Calculated properties

## α-quartz SiO2 (0001), 9.7 F/nm², etch step (*O)2SiF2 + CF3(g) → (*O)SiF2(CF3) + *O• (CF3• breaking the Si-O back bond, from the Si side), 1.44 nm² slab cell
RPBE//r2SCAN+rVV10 results
remark: r2SCAN+rVV10 missed its lab check on barriers; semilocal DFT tends to lower or remove radicals' barriers
activation barrier relative to the adsorbed state: 2.75 eV
TS energy relative to separated reactants: 2.93 eV
energy barrier for the back reaction: 0.04 eV
E_a,overall (largest rise from any state to a later one): 2.93 eV

## Ge(001)-(2×1) with all other surface sites capped by Cl, reaction GeH2(g) → GeH2* (addition to dangling bonds; the Ge atom bridges the two sites) at the two atoms of one dimer (bare Ge and bare Ge), in-plane supercell area 2.56 nm²
r2SCAN+rVV10 results
remark: this method missed its lab check on barriers; no saddle was found
activation barrier relative to the start of the reaction pathway: 0.00 eV